Computed values

orthorhombic Ti-Ni-Al compound TiNiAl (Imma, orthorhombic) / r2SCAN, from the Fermi surface / average Drude plasma frequency: 3.78 eV
L12 Ni3Si / r2SCAN, from the Fermi surface / average Drude plasma frequency: 1.96 eV
orthorhombic Mn-Co-Al compound MnCo6Al5 (Cmmm, orthorhombic) / r2SCAN, from the Fermi surface / average Drude plasma frequency: 2.92 eV
cubic Zr-Ni-Sn compound ZrNi4Sn (F-43m, cubic) / r2SCAN, from the Fermi surface / average Drude plasma frequency: 2.77 eV
orthorhombic Ti-Fe-Os-Al compound TiFeOs2Al2 (Cmmm, orthorhombic) / r2SCAN, from the Fermi surface / average Drude plasma frequency: 3.22 eV
hexagonal Hf-Ni-Cu compound HfNi4Cu (P63mc, hexagonal) / r2SCAN, from the Fermi surface / average Drude plasma frequency: 2.37 eV
orthorhombic W-Mn-Ir compound WMnIr2 (Pmma, orthorhombic) / r2SCAN, from the Fermi surface / average Drude plasma frequency: 3.56 eV
tetragonal lanthanum nickel silicide LaNiSi (I41md, tetragonal) / r2SCAN, from the Fermi surface / average Drude plasma frequency: 2.72 eV
FeRu3Al4 (Im-3m) / r2SCAN, from the Fermi surface / average Drude plasma frequency: 4.39 eV
orthorhombic Re-Rh compound ReRh (Pnma, orthorhombic) / r2SCAN, from the Fermi surface / average Drude plasma frequency: 4.12 eV
tetragonal Mn-Fe-Co compound MnFeCo2 (P4/mmm, tetragonal) / r2SCAN, from the Fermi surface / average Drude plasma frequency: 4.48 eV
hexagonal cobalt silicide Co3Si (P63/mmc, hexagonal) / r2SCAN, from the Fermi surface / average Drude plasma frequency: 4.75 eV